Relaxed structures from a DFT study of an O vacancy near the interface of SiO2 on relaxed Si0.25Ge0.75(001)

They can include metastable forms and reference structures, such as a clean host or a free molecule. Learned potentials proposed many of the starting structures, and made any amorphous part.

A periodic cell (Ge70H4O71Si66, charge +1, net moment 1 μB), relaxed in HSE06:
211
Lattice="11.2212 0 0 0 11.2212 0 0.0683 0.5976 30.4881" pbc="T T T"
O 10.724 5.359 0.028
O 11.12 0.336 0.334
O 3.574 11.185 0.438
Ge 6.696 1.207 0.542
Ge 1.694 7.396 0.472
O 5.343 9.334 0.493
Si 6.656 6.408 0.725
Si 0.926 1.528 0.786
Si 9.634 4.468 0.841
Si 4.792 4.816 0.756
Si 10.069 10.392 0.806
Si 5.859 8.388 1.732
Si 2.739 0.438 1.797
Ge 2.905 5.813 1.893
Ge 0.106 8.654 1.918
Ge 5.687 2.954 1.965
Ge 8.349 0.191 2.053
Ge 11.006 3.029 2.131
Ge 8.338 5.779 2.266
Ge 4.16 1.629 3.332
Ge 1.435 4.409 3.328
Ge 4.29 7.278 3.293
Ge 7.039 9.825 3.329
Ge 1.577 10.054 3.28
Ge 9.869 7.295 3.397
Ge 9.699 1.588 3.55
Ge 7.051 4.229 3.574
Ge 0.041 0.136 4.746
Ge 5.575 0.1 4.68
Si 2.904 8.651 4.728
Si 2.817 3.025 4.757
Ge 0.022 5.802 4.765
Ge 5.584 5.765 4.778
Si 8.48 8.621 4.816
Si 8.435 2.96 4.995
Ge 1.435 1.605 6.13
Ge 1.467 7.246 6.106
Ge 7.066 7.183 6.139
Si 4.222 9.989 6.147
Ge 6.982 1.506 6.18
Si 4.177 4.384 6.156
Si 9.861 4.399 6.198
Si 9.854 9.988 6.164
Ge 2.844 0.171 7.539
Ge 5.578 2.977 7.542
Ge 2.821 5.797 7.542
Ge 5.63 8.61 7.526
Ge 0.028 2.999 7.56
Ge 8.458 5.777 7.572
Ge 0.024 8.606 7.552
Ge 8.458 11.361 7.563
Ge 4.2 1.594 9.003
Ge 9.836 1.59 8.978
Ge 7.044 4.346 8.971
Ge 1.442 4.379 8.987
Ge 4.218 7.217 8.963
Ge 9.83 7.208 8.996
Ge 1.449 9.986 8.989
Ge 7.049 9.968 8.985
Si 2.841 3.014 10.384
Si 8.463 2.982 10.366
Ge 5.603 5.767 10.357
Ge 11.216 5.753 10.39
Si 2.854 8.606 10.382
Si 8.43 8.6 10.376
Ge 5.635 11.391 10.391
Ge 11.241 11.389 10.398
Si 4.209 4.383 11.75
Ge 1.451 7.175 11.744
Ge 7.022 7.195 11.748
Si 4.233 9.983 11.749
Si 9.8 9.973 11.718
Ge 1.463 1.625 11.778
Ge 7.078 1.612 11.774
Si 9.816 4.337 11.755
Ge 5.647 3.066 13.142
Ge 8.413 5.729 13.115
Ge 11.177 8.565 13.068
Ge 2.908 11.415 13.148
Ge 11.237 3.015 13.19
Ge 2.828 5.733 13.185
Ge 5.585 8.587 13.171
Ge 8.479 11.372 13.16
Ge 1.387 9.982 14.4
Ge 9.818 7.103 14.513
Ge 4.337 1.643 14.592
Ge 9.845 1.596 14.604
Ge 4.144 7.203 14.62
Ge 7.075 9.94 14.562
Ge 1.44 4.357 14.69
Ge 6.994 4.464 14.66
Si 8.425 3.005 15.944
Si 8.501 8.538 15.899
Si 2.664 8.617 15.885
Ge 0.085 11.364 15.946
Si 2.862 2.921 16.048
Ge 5.757 11.385 16.001
Ge 11.227 5.825 16.075
Ge 5.574 5.929 16.127
Ge 3.748 10.399 17.018
Si 2.036 0.909 17.118
Si 10.314 9.502 17.066
Si 0.837 7.828 17.188
Si 7.263 1.543 17.341
Ge 9.912 4.188 17.413
Si 4.297 4.3 17.383
Si 7.073 7.389 17.406
H 10.937 3.164 17.928
O 8.468 0.911 18.302
O 7.788 6.32 18.395
O 6.459 8.527 18.448
Si 5.569 2.657 18.483
H 3.928 10.028 18.49
O 9.87 9.887 18.613
O 3.532 5.037 18.695
O 1.865 0.918 18.783
O 1.058 7.648 18.832
O 4.41 1.579 18.932
Si 8.909 5.459 19.165
Si 9.024 11.039 19.355
O 1.063 5.154 19.638
Si 3.006 1.567 19.726
O 10.032 6.483 19.749
O 6.082 3.305 19.883
Si 2.545 4.6 19.894
Si 0.408 6.614 19.879
Si 6.629 9.171 19.915
O 7.692 10.374 20.007
O 2.466 3.033 20.07
O 10.001 0.474 20.486
O 8.164 4.797 20.465
O 5.188 9.706 20.473
Si 6.753 4.226 20.98
O 7.117 8.051 21.007
O 3.284 0.871 21.141
O 3.067 5.143 21.359
O 5.684 5.41 21.352
O 0.774 7.036 21.391
O 4.037 7.535 21.362
Si 4.431 9.063 21.75
Si 4.298 6.035 21.802
Si 10.622 11.35 21.944
O 3.099 9.805 22.241
O 10.4 9.768 22.19
O 0.992 11.572 22.21
O 6.955 3.341 22.304
Si 2.589 11.352 22.377
Si 6.978 8.186 22.609
Si 0.474 6.636 22.907
O 5.556 8.92 22.938
O 9.763 0.989 23.01
O 0.128 5.094 23.243
O 6.978 6.694 23.259
O 8.179 8.974 23.276
O 10.402 7.452 23.402
Si 9.78 8.931 23.407
O 4.39 6.113 23.574
O 1.849 6.99 23.72
O 3.174 0.654 23.791
Si 6.648 3.036 23.847
O 5.397 2.047 24.046
Si 6.009 6.024 24.324
Si 9.451 1.766 24.388
Si 10.348 4.586 24.443
O 7.958 2.371 24.468
O 10.511 2.974 24.531
O 6.289 4.478 24.554
Si 2.996 6.414 24.643
O 10.106 9.533 24.829
Si 4.175 1.355 24.852
O 2.743 4.985 25.276
O 9.572 0.765 25.634
O 3.321 2.493 25.6
O 5.935 6.947 25.622
O 3.467 7.5 25.715
O 10.807 5.238 25.858
Si 10.262 10.585 26
O 4.755 11.582 25.994
O 0.636 10.759 26.183
Si 3.202 3.876 26.38
Si 4.829 7.659 26.608
O 4.594 4.321 27.046
O 5.053 9.198 26.966
O 9.58 9.997 27.335
Si 4.463 10.679 27.316
O 2.139 3.8 27.549
Si 10.632 5.179 27.468
O 2.871 10.599 27.529
Si 1.348 11.07 27.599
O 1.137 1.415 27.85
O 9.143 5.681 27.866
O 4.824 6.772 27.94
O 10.868 3.663 28.023
O 0.513 6.192 28.108
O 6.733 4.862 28.3
Si 5.161 5.207 28.273
Si 1.057 2.929 28.36
O 0.582 10.195 28.721
O 5.09 11.247 28.697
Si 10.257 9.673 28.763
Si 8.023 5.512 29.023
O 10.296 8.107 29.085
Si 0.217 7.019 29.491
O 4.487 4.907 29.698
O 7.487 6.895 29.713
H 7.432 2.345 29.768
O 1.426 2.944 29.919
O 9.438 10.442 29.912
O 8.638 4.535 30.174
Si 5.115 11.392 30.343
H 2.762 9.002 30.393

A periodic cell (Ge70H4O71Si66), relaxed in HSE06:
211
Lattice="11.2212 0 0 0 11.2212 0 0.0683 0.5976 30.4881" pbc="T T T"
O 10.497 5.622 0.085
O 11.108 0.321 0.378
O 3.562 11.143 0.399
Ge 6.66 1.161 0.484
Ge 1.633 7.411 0.463
O 5.331 9.299 0.492
Si 4.755 4.832 0.743
Si 0.927 1.514 0.776
Si 6.638 6.382 0.783
Si 10.065 10.367 0.834
Si 9.626 4.534 0.922
Si 5.851 8.379 1.746
Si 2.742 0.404 1.767
Ge 5.659 2.932 1.915
Ge 2.87 5.828 1.886
Ge 8.32 0.186 2.03
Ge 0.087 8.643 1.96
Ge 11.047 3.061 2.118
Ge 8.294 5.77 2.36
Ge 4.154 1.607 3.311
Ge 4.267 7.275 3.297
Ge 7.033 9.825 3.336
Ge 1.574 10.048 3.289
Ge 1.446 4.415 3.354
Ge 9.854 7.29 3.44
Ge 9.691 1.607 3.509
Ge 6.993 4.185 3.59
Ge 0.026 0.147 4.731
Ge 5.567 0.093 4.684
Si 2.896 8.647 4.744
Si 2.824 3.009 4.757
Ge 5.551 5.749 4.787
Ge 0.017 5.793 4.79
Si 8.468 8.625 4.838
Si 8.424 2.943 4.992
Ge 1.428 1.598 6.129
Ge 1.464 7.238 6.125
Ge 7.052 7.169 6.142
Ge 6.982 1.489 6.189
Si 4.167 4.366 6.175
Si 9.848 4.384 6.206
Si 4.219 9.982 6.159
Si 9.852 9.994 6.171
Ge 2.838 0.165 7.547
Ge 5.627 8.599 7.538
Ge 0.024 2.988 7.568
Ge 5.583 2.967 7.554
Ge 2.815 5.781 7.561
Ge 8.451 5.769 7.58
Ge 0.021 8.606 7.562
Ge 8.457 11.352 7.581
Ge 4.2 1.584 9.014
Ge 9.839 1.58 8.994
Ge 7.048 4.335 8.988
Ge 1.436 4.364 9.004
Ge 4.221 7.199 8.976
Ge 9.827 7.202 9.005
Ge 1.452 9.978 9.004
Ge 7.052 9.953 8.999
Si 2.844 3.002 10.402
Si 8.471 2.974 10.385
Ge 11.214 5.745 10.403
Ge 5.611 5.757 10.378
Si 2.859 8.588 10.392
Si 8.434 8.591 10.397
Ge 0.024 11.38 10.416
Ge 5.639 11.38 10.402
Si 9.81 9.962 11.741
Ge 1.466 1.612 11.8
Ge 7.088 1.6 11.79
Si 9.821 4.333 11.778
Si 4.216 4.37 11.768
Ge 1.456 7.158 11.758
Ge 7.032 7.183 11.773
Si 4.245 9.961 11.754
Ge 8.428 5.728 13.149
Ge 11.187 8.546 13.089
Ge 2.916 11.383 13.147
Ge 11.245 3.014 13.214
Ge 5.665 3.059 13.159
Ge 2.835 5.721 13.205
Ge 5.592 8.575 13.194
Ge 8.489 11.364 13.184
Ge 1.407 9.953 14.419
Ge 4.354 1.599 14.571
Ge 9.849 1.6 14.63
Ge 9.845 7.093 14.558
Ge 4.146 7.192 14.644
Ge 7.1 9.916 14.587
Ge 1.456 4.345 14.722
Ge 7.006 4.463 14.688
Si 8.528 8.529 15.946
Si 2.67 8.597 15.931
Ge 0.104 11.351 15.937
Si 2.897 2.867 16.022
Si 8.443 3.02 15.985
Ge 5.772 11.369 15.999
Ge 11.254 5.82 16.132
Ge 5.578 5.927 16.151
Ge 3.786 10.375 17.038
Si 2.059 0.868 17.114
Si 10.34 9.522 17.108
Si 7.231 1.558 17.343
Si 0.844 7.83 17.273
Si 4.268 4.288 17.361
Ge 9.936 4.194 17.479
Si 7.094 7.378 17.451
H 10.961 3.146 17.944
O 8.431 0.92 18.297
O 7.773 6.234 18.374
Si 5.552 2.671 18.528
O 3.273 5.048 18.465
O 6.569 8.531 18.51
H 3.997 10.018 18.51
O 9.948 9.985 18.641
O 1.864 0.836 18.77
O 1.028 7.687 18.921
O 4.367 1.613 18.95
Si 8.913 5.472 19.226
Si 9.067 11.119 19.379
Si 2.944 1.585 19.715
O 0.906 5.212 19.694
Si 2.399 4.62 19.759
O 9.958 6.588 19.781
O 2.308 3.04 19.905
O 6.207 3.182 19.914
Si 0.333 6.697 20.001
Si 6.762 9.15 19.997
O 7.794 10.384 20.06
O 10.04 0.68 20.439
O 8.187 4.775 20.503
O 5.328 9.681 20.554
Si 6.732 4.25 20.982
O 5.647 5.447 21.038
O 7.284 8.001 21.032
O 3.042 5.156 21.12
O 3.221 0.949 21.156
O 4.049 7.525 21.313
O 0.648 7.168 21.508
Si 4.28 5.977 21.696
Si 4.549 8.98 21.794
Si 10.623 11.555 21.924
O 9.954 10.116 22.193
O 1.007 11.378 22.161
O 3.265 9.825 22.269
O 6.837 3.475 22.378
Si 2.618 11.315 22.374
Si 7.08 7.919 22.639
O 10.104 1.428 22.991
O 5.687 8.723 22.954
Si 0.455 7.002 23.106
O 7.044 6.394 23.17
O 4.253 5.776 23.294
O 10.608 5.825 23.398
O 8.333 8.518 23.426
Si 9.737 9.265 23.528
O 11.018 8.328 23.742
O 3.127 0.668 23.798
O 1.883 6.805 23.818
Si 6.627 3.005 23.9
O 5.244 2.21 24.1
O 7.787 1.934 24.246
Si 9.396 2.064 24.299
O 9.722 3.627 24.33
Si 3.229 6.211 24.467
Si 9.742 5.211 24.631
Si 7.371 5.843 24.68
O 6.696 4.354 24.817
O 9.585 10.211 24.794
Si 4.129 1.343 24.878
O 2.858 4.912 25.328
O 3.987 7.297 25.394
O 9.913 1.358 25.668
O 6.629 6.925 25.689
O 3.238 2.358 25.752
O 4.81 11.509 25.916
O 10.647 5.408 25.961
Si 10.234 11.028 25.989
O 0.617 10.801 26.081
Si 3.245 3.812 26.426
Si 5.254 7.521 26.383
O 5.223 9.091 26.822
O 4.66 4.125 27.126
Si 4.527 10.523 27.184
O 2.91 10.446 27.33
O 9.594 10.44 27.358
Si 10.608 5.14 27.544
Si 1.431 11.044 27.466
O 2.168 3.847 27.599
O 5.056 6.659 27.737
O 1.295 1.394 27.782
O 10.889 3.588 27.964
O 9.126 5.6 28.005
Si 5.217 5.133 28.249
O 0.497 6.094 28.247
Si 1.102 2.896 28.316
O 6.755 4.686 28.453
O 0.651 10.248 28.644
O 5.047 11.088 28.634
Si 10.304 9.807 28.668
O 10.328 8.202 28.797
Si 8.01 5.412 29.145
Si 0.122 7.105 29.463
H 7.433 2.303 29.734
O 4.452 5.029 29.668
O 7.471 6.817 29.786
O 1.403 2.895 29.895
O 9.499 10.395 29.93
O 8.651 4.471 30.313
Si 5.085 11.319 30.266
H 2.717 9.022 30.424

A periodic cell (Ge140H8O143Si132), relaxed in HSE06:
423
Lattice="11.2212 11.2212 0 -11.2212 11.2212 0 0.0683 0.5976 30.4881" pbc="T T T"
O -0.692 5.627 0.105
O -0.686 16.798 0.075
O -0.097 0.312 0.364
O 3.584 11.134 0.409
O -0.101 11.534 0.373
Ge 1.659 7.428 0.494
O -5.858 9.285 0.469
O 5.362 9.297 0.481
O -7.652 11.106 0.451
Ge -4.56 12.382 0.49
Ge 6.678 12.391 0.489
Ge 1.642 18.625 0.452
Si 4.76 4.826 0.74
Si -4.543 6.385 0.749
Si 4.796 16.04 0.727
Si 0.964 1.479 0.797
Si -1.146 10.362 0.828
Si 10.073 10.367 0.83
Si 0.94 12.724 0.775
Si -4.568 17.593 0.774
Si -1.588 4.524 0.892
Si -1.58 15.731 0.913
Si -5.349 8.369 1.732
Si 5.87 8.374 1.739
Si -8.471 11.593 1.816
Si 2.754 11.62 1.769
Ge 2.882 5.821 1.892
Ge -5.565 14.149 1.918
Ge 5.673 14.152 1.927
Ge 2.89 17.033 1.857
Ge 0.092 19.854 1.949
Ge 0.091 8.643 1.97
Ge -2.892 11.405 2.023
Ge 8.336 11.412 2.031
Ge -0.166 3.051 2.087
Ge -0.163 14.268 2.117
Ge -2.91 5.757 2.339
Ge -2.909 16.98 2.344
Ge 1.446 4.403 3.341
Ge -6.949 7.269 3.275
Ge 4.276 7.278 3.291
Ge -4.172 9.818 3.326
Ge 7.052 9.822 3.328
Ge -9.647 10.018 3.304
Ge 1.581 10.045 3.292
Ge -7.063 12.829 3.324
Ge 4.157 12.832 3.31
Ge 1.46 15.629 3.338
Ge -1.367 7.281 3.434
Ge -1.365 18.505 3.432
Ge -1.518 1.615 3.5
Ge -1.527 12.826 3.506
Ge -4.216 15.406 3.58
Ge 7.012 15.41 3.586
Ge 0.033 0.146 4.728
Si 2.9 8.642 4.747
Ge -5.639 11.311 4.682
Ge 5.58 11.315 4.677
Ge 0.034 11.369 4.73
Si 2.823 3.008 4.763
Ge 0.024 5.787 4.783
Ge 5.564 5.755 4.778
Si -8.319 8.625 4.75
Si -2.751 8.617 4.839
Si 8.473 8.619 4.839
Si 2.828 14.229 4.76
Ge 0.028 17.009 4.778
Ge 5.561 16.976 4.775
Si -2.785 2.943 4.99
Si -2.793 14.161 4.99
Ge 1.431 1.593 6.132
Ge -4.168 7.165 6.144
Ge 1.468 7.232 6.123
Ge 7.057 7.166 6.145
Si -6.995 9.977 6.15
Ge 1.432 12.818 6.13
Ge 1.469 18.447 6.128
Si -1.365 4.383 6.203
Si 4.174 4.372 6.165
Si -1.361 9.99 6.162
Si 4.227 9.983 6.15
Si 9.86 9.993 6.163
Ge -4.232 12.707 6.19
Ge 6.991 12.709 6.184
Si -1.366 15.603 6.196
Si 4.178 15.592 6.165
Ge -5.593 8.598 7.539
Ge 5.629 8.601 7.537
Ge -8.376 11.379 7.547
Ge 2.846 11.383 7.546
Ge 5.589 14.191 7.55
Ge 0.028 2.986 7.57
Ge -2.765 5.764 7.581
Ge 2.822 5.778 7.561
Ge 0.023 8.603 7.562
Ge -2.754 11.347 7.578
Ge 8.466 11.349 7.578
Ge -5.636 14.19 7.55
Ge 0.027 14.209 7.568
Ge -2.762 16.986 7.579
Ge 2.824 16.995 7.563
Ge 0.024 19.826 7.561
Ge -1.383 1.581 8.993
Ge 1.441 4.362 9.002
Ge -6.999 7.2 8.975
Ge -1.394 7.202 9.004
Ge 4.222 7.202 8.973
Ge -9.766 9.974 9.002
Ge -4.162 9.95 8.994
Ge 1.457 9.975 8.999
Ge 7.059 9.952 8.994
Ge -7.02 12.808 9.009
Ge -1.382 12.802 8.99
Ge 4.204 12.809 9.009
Ge -4.17 15.553 8.984
Ge 1.442 15.581 9.002
Ge 7.053 15.552 8.988
Ge -1.392 18.425 9.004
Ge -0.003 5.745 10.401
Si -2.788 8.588 10.401
Si 2.858 8.586 10.395
Ge -5.576 11.383 10.395
Ge 0.028 11.382 10.411
Ge 5.646 11.384 10.397
Si -8.379 14.22 10.407
Si -2.751 14.192 10.387
Si 2.845 14.22 10.406
Si 8.471 14.191 10.393
Ge -5.609 16.98 10.374
Ge 0 16.966 10.398
Ge 5.614 16.98 10.376
Si -2.789 19.811 10.401
Si 2.858 19.806 10.395
Ge 0.027 22.603 10.415
Si -6.975 9.965 11.745
Si -1.408 9.965 11.734
Si 4.248 9.965 11.745
Si -1.411 21.187 11.738
Si -1.397 4.334 11.778
Ge -4.192 7.181 11.776
Ge 1.455 7.156 11.76
Ge -9.761 12.834 11.805
Ge -4.136 12.819 11.79
Ge 1.461 12.834 11.799
Ge 7.087 12.818 11.796
Si -7.006 15.595 11.765
Si -1.396 15.555 11.771
Si 4.22 15.593 11.765
Ge -4.193 18.403 11.773
Ge 1.457 18.375 11.759
Ge -0.033 8.552 13.089
Ge -8.304 11.383 13.146
Ge 2.917 11.386 13.142
Ge -2.793 16.946 13.145
Ge -0.036 19.768 13.085
Ge 0.021 3.015 13.226
Ge -2.793 5.726 13.153
Ge 2.831 5.718 13.211
Ge -5.634 8.58 13.192
Ge 5.588 8.579 13.193
Ge -2.728 11.363 13.18
Ge 8.491 11.361 13.193
Ge 0.02 14.236 13.218
Ge -5.563 14.28 13.16
Ge 5.663 14.283 13.165
Ge 2.838 16.939 13.208
Ge 1.409 9.962 14.416
Ge 1.406 21.173 14.413
Ge -1.379 18.313 14.549
Ge -1.377 7.096 14.553
Ge 4.134 7.203 14.639
Ge -4.123 9.919 14.576
Ge 7.098 9.908 14.588
Ge -6.873 12.824 14.575
Ge -1.373 12.818 14.631
Ge 4.349 12.822 14.57
Ge 9.847 12.822 14.642
Ge 4.139 18.421 14.642
Ge 1.454 4.344 14.733
Ge 1.457 15.565 14.721
Ge -4.217 15.681 14.68
Ge 7.005 15.685 14.695
Si -2.7 8.532 15.936
Si 2.664 8.612 15.934
Ge 0.11 11.355 15.942
Si -2.701 19.734 15.949
Si 2.659 19.821 15.931
Ge 0.102 22.56 15.937
Ge -5.45 11.367 15.995
Ge 5.764 11.365 15.993
Si -8.322 14.09 16.039
Si 2.905 14.097 16.027
Si -2.788 14.236 15.981
Si 8.439 14.245 16.001
Ge 0.02 5.822 16.139
Ge 5.568 5.927 16.136
Ge 0.021 17.035 16.127
Ge 5.572 17.16 16.156
Ge -7.438 10.376 17.029
Ge 3.778 10.388 17.047
Si -0.894 9.527 17.101
Si -9.165 12.081 17.112
Si 2.062 12.107 17.124
Si -0.893 20.733 17.108
Si 0.83 7.841 17.263
Si -3.996 12.778 17.345
Si 7.216 12.774 17.337
Si 0.83 19.043 17.269
Si -4.141 7.403 17.441
Si -6.945 15.518 17.372
Si 4.265 15.522 17.375
Si -4.145 18.581 17.441
Ge -1.304 4.214 17.504
Ge -1.292 15.407 17.47
H -0.266 14.364 17.938
H -0.281 3.172 17.983
O 8.404 12.127 18.298
O -2.786 12.158 18.301
O -3.444 6.294 18.393
O -3.482 17.426 18.365
O 3.301 5.078 18.481
O 6.548 8.509 18.501
O -4.691 8.57 18.473
H -7.239 10.023 18.501
H 3.986 10.031 18.518
Si -5.678 13.885 18.536
Si 5.555 13.905 18.526
O 3.264 16.264 18.486
O -1.302 9.978 18.634
O -1.296 21.195 18.639
O -9.364 12.023 18.769
O 1.863 12.094 18.78
O 1.022 7.724 18.912
O 1.016 18.898 18.917
O -6.872 12.833 18.951
O 4.369 12.857 18.964
Si -2.317 5.517 19.245
Si -2.328 16.677 19.209
Si -2.172 11.117 19.378
Si 9.032 11.099 19.377
Si 2.401 4.627 19.75
O 0.924 5.251 19.683
Si -8.304 12.816 19.7
Si 2.95 12.82 19.736
O 0.88 16.421 19.683
O -1.29 17.806 19.749
O 2.259 3.048 19.816
O -1.253 6.612 19.811
Si 2.382 15.853 19.78
O -5.024 14.376 19.932
O 6.246 14.415 19.897
Si 0.347 6.73 19.997
Si 6.733 9.121 19.991
Si -4.518 9.189 19.961
O -3.463 10.403 20.048
O 2.328 14.275 19.971
Si 0.305 17.908 19.984
O 7.761 10.358 20.056
O 9.992 11.882 20.447
O -3.059 4.842 20.525
O 5.293 9.643 20.543
O -5.957 9.734 20.499
O -1.195 11.868 20.455
O -3.038 15.977 20.492
O -4.03 8.038 21.007
O 7.251 7.972 21.028
Si -4.487 15.45 20.988
Si 6.716 15.494 20.98
O -5.573 16.647 21.049
O 5.585 16.646 21.038
O 3.05 5.084 21.142
O 2.985 16.445 21.137
O -8.046 12.242 21.171
O 3.239 12.151 21.16
O 4.011 7.48 21.295
O 4.05 18.782 21.304
O 0.701 7.196 21.498
O 0.596 18.38 21.496
Si 4.274 5.941 21.702
Si 4.247 17.235 21.707
Si 4.506 8.939 21.777
Si -6.728 9.043 21.753
Si -0.598 11.513 21.932
Si 10.574 11.525 21.927
O -8.033 9.863 22.21
O -1.19 10.039 22.187
O -10.261 11.426 22.167
O 1.012 11.399 22.164
O -1.252 21.276 22.174
O 3.23 9.798 22.251
Si 2.62 11.302 22.373
Si -8.651 11.359 22.367
O -4.362 14.684 22.387
O 6.84 14.714 22.372
Si 7.041 7.897 22.634
Si -4.232 8.012 22.615
O 5.634 8.676 22.942
O -5.598 8.857 22.928
O -1.16 12.582 23.002
O 9.989 12.562 23.011
O -4.344 6.495 23.148
Si 0.566 6.98 23.091
Si 0.391 18.178 23.086
O -4.174 17.599 23.182
O 4.268 5.76 23.305
O 4.21 17.057 23.31
O -0.219 5.61 23.416
O -2.974 8.604 23.385
O -0.65 16.974 23.356
O -2.959 19.774 23.419
Si -1.505 9.201 23.514
Si -1.525 20.456 23.52
O -0.323 8.148 23.744
O 2.009 6.993 23.803
O -8.129 11.897 23.8
O 3.139 11.859 23.801
O 1.809 17.989 23.808
O -0.288 19.472 23.758
Si -4.601 14.212 23.906
Si 6.59 14.274 23.897
O -5.991 13.421 24.079
O 5.228 13.435 24.07
O -1.367 3.543 24.334
O -3.456 13.132 24.271
Si -1.845 13.235 24.313
Si 9.372 13.248 24.333
O 7.762 13.253 24.321
O -1.497 14.793 24.35
Si 3.282 6.275 24.479
Si 3.158 17.441 24.477
Si -4.077 5.94 24.65
Si -1.486 16.381 24.621
Si -1.102 5.078 24.657
Si -3.838 17.041 24.687
O -1.58 10.146 24.785
O 9.567 10.186 24.783
O -4.536 15.561 24.825
O 6.575 15.646 24.775
O -2.478 5.898 24.86
Si -7.13 12.598 24.868
Si 4.137 12.557 24.871
O 2.841 16.116 25.319
O 2.828 5.012 25.357
O 4.076 7.331 25.399
O 3.828 18.559 25.435
O -4.777 6.984 25.68
O -1.321 12.522 25.673
O 9.852 12.53 25.706
O -8.015 13.659 25.689
O -4.532 18.138 25.715
O 3.25 13.572 25.751
O 4.836 11.514 25.91
O -6.479 11.562 25.944
O -0.57 16.61 25.939
O -0.265 5.2 26.022
Si -0.962 10.978 25.983
Si 10.192 10.98 26.003
O 0.647 10.787 26.08
O 0.578 22.001 26.098
Si 3.221 3.867 26.412
Si 5.324 7.539 26.406
Si -6.118 7.564 26.413
Si 3.259 15.029 26.42
O -6.081 9.127 26.841
O 5.289 9.11 26.844
O -6.578 15.385 27.109
O 4.682 15.364 27.095
Si 4.562 10.533 27.187
Si -6.748 10.566 27.206
O -1.601 10.39 27.349
O 2.945 10.442 27.329
O -8.355 10.444 27.359
O 9.55 10.371 27.36
Si -9.834 11.034 27.482
Si 1.461 11.037 27.465
Si -0.602 16.35 27.524
O 2.16 3.84 27.601
Si -0.5 5.102 27.606
O 2.204 15.059 27.613
O 5.101 6.678 27.757
O -9.939 12.606 27.782
O 1.323 12.608 27.779
O 4.949 17.907 27.763
O -0.305 14.802 27.947
O -1.996 5.618 27.965
O -2.088 16.793 27.992
O -0.3 3.574 28.144
Si -5.995 16.362 28.246
Si 5.232 16.377 28.22
O 0.5 17.32 28.218
O 0.583 6.092 28.3
Si 1.126 14.109 28.313
O 6.801 16.013 28.34
Si 1.149 2.869 28.372
O -4.464 15.888 28.447
O 0.68 10.244 28.643
O -6.21 11.126 28.648
O 5.071 11.111 28.635
Si -0.885 9.789 28.668
Si -0.953 20.998 28.682
O 0.608 21.46 28.657
O -0.851 8.187 28.808
O -0.916 19.397 28.828
Si -3.156 5.464 29.074
Si -3.203 16.611 29.135
Si 0.169 7.109 29.493
Si 0.13 18.307 29.456
O 4.458 5.03 29.663
H -3.8 13.521 29.732
H 7.44 13.55 29.739
O 4.525 16.191 29.66
O -3.7 6.855 29.751
O -3.737 18.019 29.777
O 1.544 2.824 29.929
O -1.7 10.384 29.922
O 9.477 10.39 29.94
O 1.411 14.11 29.895
O -2.56 4.503 30.255
Si -6.137 11.317 30.282
Si 5.108 11.323 30.269
O -2.56 15.674 30.305
H 2.718 20.238 30.401
H 2.741 9.04 30.456
